DFT results

BaRhPdBi2 (space group P21/m, No. 11) / r2SCAN+rVV10 / states at Fermi level with spin-orbit coupling: 0.60 per eV per atom
CuTe2Se2 (space group C2/c, No. 15) / r2SCAN+rVV10 / states at Fermi level with spin-orbit coupling: 0.38 per eV per atom
Pr2Re3Si5 (space group P4/mnc, No. 128) / DFT-r2SCAN / states at Fermi level with spin-orbit coupling: 0.38 per eV per atom
Hf3RuZn2 (space group P4/mmm) / DFT-r2SCAN / states at Fermi level with spin-orbit coupling: 0.20 per eV per atom / cohesive energy with spin-orbit coupling: 4.95 eV/atom
HfZr2Pd5 (space group Pbam, No. 55) / DFT-r2SCAN / states at Fermi level with spin-orbit coupling: 0.62 per eV per atom
CaAu2Ga3 (space group C2/m, No. 12) / DFT-r2SCAN / states at Fermi level with spin-orbit coupling: 0.34 per eV per atom
Bi2PdIrO8 (space group P2/m, No. 10) / DFT-r2SCAN / states at Fermi level with spin-orbit coupling: 0.28 per eV per atom
CaIrCuGe2 (space group I-4m2, No. 119) / DFT-r2SCAN / states at Fermi level with spin-orbit coupling: 0.41 per eV per atom
La2YHfAs4 (space group P2/m, No. 10) / r2SCAN+rVV10 / states at Fermi level with spin-orbit coupling: 0.23 per eV per atom
Zr7Bi4 (space group C2/m, No. 12) / DFT-r2SCAN / states at Fermi level with spin-orbit coupling: 0.57 per eV per atom
Co3Pt5 (space group P4/mmm) / DFT-r2SCAN / states at Fermi level with spin-orbit coupling: 0.73 per eV per atom / cohesive energy with spin-orbit coupling: 5.08 eV/atom
Ba2ZnSbO6 (space group Fm-3m) / DFT-r2SCAN / states at Fermi level with spin-orbit coupling: 0.66 per eV per atom
Ag2Au3Ge (space group Cmmm, No. 65) / DFT-r2SCAN / states at Fermi level with spin-orbit coupling: 0.31 per eV per atom
Zr2Pt9Bi (space group P4/mmm) / DFT-r2SCAN / states at Fermi level with spin-orbit coupling: 0.27 per eV per atom
Ba2CuAu3Ge4 (space group P-4m2, No. 115) / DFT-r2SCAN / states at Fermi level with spin-orbit coupling: 0.41 per eV per atom
PtInGa3 (space group P21/m, No. 11) / DFT-r2SCAN / states at Fermi level with spin-orbit coupling: 0.27 per eV per atom
Ti4Ta2Mo (space group P-1, No. 2) / DFT-r2SCAN / states at Fermi level with spin-orbit coupling: 1.25 per eV per atom
GdSn2 (space group Cmcm) / DFT-r2SCAN / states at Fermi level with spin-orbit coupling: 0.39 per eV per atom
Mo3Ir5 (space group Amm2, No. 38) / DFT-r2SCAN / states at Fermi level with spin-orbit coupling: 0.59 per eV per atom
HfTi3Bi2 (space group C2/m, No. 12) / DFT-r2SCAN / states at Fermi level with spin-orbit coupling: 0.52 per eV per atom
ZnSnAs2 (space group R3m, No. 160) / r2SCAN+rVV10 / states at Fermi level with spin-orbit coupling: 0.017 per eV per atom
Mg2CuAu3 (space group Cmmm, No. 65) / DFT-r2SCAN / states at Fermi level with spin-orbit coupling: 0.27 per eV per atom
MgAg4Sb2 (space group R-3m, No. 166) / DFT-r2SCAN / states at Fermi level with spin-orbit coupling: 0.21 per eV per atom
Hf5TaRu6 (space group Immm, No. 71) / DFT-r2SCAN / states at Fermi level with spin-orbit coupling: 0.34 per eV per atom / cohesive energy with spin-orbit coupling: 6.98 eV/atom